Simulation summary

According to DD-PBE0 on HSE06 geometries, O on C's site next to P on Si's site in 4H-SiC (P63mc) (4H polytype, charge +2, spin 1/2, on the hexagonal site of C and the quasi-cubic site of Si, about Cs symmetry, nucleus: C with 1 P at 1.78 Å and 3 Si at 1.91 to 1.93 Å, 1.78 Å from the atom with the most spin, mean of 3 alike) has an isotropic ¹³C hyperfine coupling a of 6.02 MHz, an axial ¹³C hyperfine coupling b (A∥ = a + 2b) of 6.68 MHz and a net spin on the atom (in its Voronoi cell) of 0.061 electrons.